First-principles data

At the DFT-PBEsol level, a neutral missing Cr atom in perovskite CrScO3 (40-atom simulation cell) (remark: not the ground state) shows a net spin moment of the cell of 18 μB and a largest spin moment on one atom of 2.283 μB. At the MS-B86bl level, Li substituting for Fe (site 1 of 2) in FeSi2 (Cmce) (1 in 8) (remark: doubtful: the cell isn't fully relaxed) shows a net spin moment of the cell of 1.001 μB and a largest spin moment on one atom of 0.277 μB. According to PBEsol+SOC, a neutral missing Yb atom in C15 Fe2Yb (24-atom simulation cell) (remark: 4f moments left out) has a net spin moment of the cell of 35.6 μB, a largest spin moment on one atom of 2.322 μB and a largest orbital moment on one atom, in size of 0.057 μB. At the rMS-RPBEl level, a neutral missing K atom in ReKO4 (I41/a) (24-atom simulation cell) shows a net spin moment of the cell of 0.999 μB and a largest spin moment on one atom of 0.155 μB. At the TM level, a neutral native Ga interstitial in Al5Ga3P7As (R3m) (48-atom simulation cell) (remark: doubtful) shows a net spin moment of the cell of 0.023 μB and a largest spin moment on one atom of 0.001 μB. At the WC level, Ge replacing Bi in BiCaS2Cl (C2/m) (on 1 of 6 sublattice sites) shows a net spin moment of the cell of 1 μB and a largest spin moment on one atom of 0.361 μB. According to DFT (LDA), As substituting for Te in KAuTe (P63/mmc) (1 in 8) (remark: doubtful) has a net spin moment of the cell of 0.284 μB and a largest spin moment on one atom of 0.028 μB. According to DFT (r2SCAN), a neutral missing Na atom in BiFe2NaO6 (R3) (40-atom simulation cell) has a net spin moment of the cell of 31 μB and a largest spin moment on one atom of 3.402 μB. At the DFT (LDA) level, a neutral native Cl interstitial in haydeeite (MgH6Cu3O6Cl2) (36-atom simulation cell) shows a net spin moment of the cell of 5.044 μB and a largest spin moment on one atom of 0.507 μB. According to DFT-PBEsol, Y replacing Sr in NbGdSr2O6 (P21/c) (doped with 25% yttrium) (remark: doubtful) has a net spin moment of the cell of 13.77 μB and a largest spin moment on one atom of 6.806 μB. At the hybrid DFT (HSE06) level, V substituting for Ti (next to 4 Pt, 4 Ti and 4 Zn) in Ti3Pt2Zn (Pmma) (1 in 12) (remark: doubtful) shows a net spin moment of the cell of 9.857 μB. According to BEEF-vdW, a neutral native H interstitial in NaFrH2 (P4/nmm) (32-atom simulation cell) (remark: doubtful: the cell's symmetry or starting geometry may have kept it from a lower structure) has a net spin moment of the cell of 1 μB. According to HSE06+D3(BJ), P substituting for S (site 1 of 2) in Ga8TeSe5S2 (P1) (1 in 4) (remark: doubtful) has a net spin moment of the cell of 0.500 μB and a largest spin moment on one atom of 0.141 μB. According to rev-vdW-DF2, a neutral missing Se atom (site 3 of 3) in Zr2Hf2S5Se3 (Pm) (24-atom simulation cell) (remark: doubtful: the moment doesn't fit the electron count, so bands are partly filled on this k-mesh) has a net spin moment of the cell of 1.544 μB and a largest spin moment on one atom of 0.256 μB. According to DFT (r2SCAN), N substituting for O (5-fold site) in YbCrO3 (Pnma) (1 in 24) (remark: 4f levels left out; 4f moments left out) has a net spin moment of the cell of 23 μB and a largest spin moment on one atom of 2.815 μB. At the r2SCAN+rVV10 level, Hf replacing Ti in VTiMnSe4 (P1) (on 1 of 4 sublattice sites) shows a net spin moment of the cell of 0.000 μB and a largest spin moment on one atom of 4.398 μB. At the r2SCAN+rVV10 level, the neutral Cu interstitial in GaPO2S2 (P1) (36-atom simulation cell) shows a net spin moment of the cell of 1 μB and a largest spin moment on one atom of 0.147 μB. According to r2SCAN+rVV10, neutral antisite Ni on the Pt sublattice in Pt3NiCaO8 (R-3m) (26-atom simulation cell) has a net spin moment of the cell of 4 μB and a largest spin moment on one atom of 1.700 μB. At the r2SCAN+rVV10 level, N replacing O (next to 2 Ge) in CuBa2Ge2O7 (P-421m) (on 1 of 28 sublattice sites) shows a net spin moment of the cell of 5 μB and a largest spin moment on one atom of 0.717 μB. According to DFT (r2SCAN), Sn replacing W (site 1 of 2) in monoclinic WO3 (P21/c) (on 1 of 8 sublattice sites) (remark: doubtful: the k-mesh, or the interpolation on it, may be too coarse) has a net spin moment of the cell of 2 μB and a largest spin moment on one atom of 0.209 μB. At the N12 level, Ni replacing Zn (site 1 of 2) in Zn2Cd3MgO6 (Cm) (on 1 of 4 sublattice sites) shows a net spin moment of the cell of 2.042 μB and a largest spin moment on one atom of 1.480 μB. According to rVV10, Ir replacing Zr in scheelite-type ZrSiO4 (on 1 of 8 sublattice sites) has a net spin moment of the cell of 0.999 μB and a largest spin moment on one atom of 0.653 μB. At the OFR2 level, a neutral Zn vacancy in LiZn2AlO4 (I-42m) (40-atom cell) shows a net spin moment of the cell of 2 μB and a largest spin moment on one atom of 0.287 μB. According to DFT-PBEsol, a neutral missing La atom in LaBaNO (Pmc21) (32-atom simulation cell) has a net spin moment of the cell of 3 μB and a largest spin moment on one atom of 0.526 μB.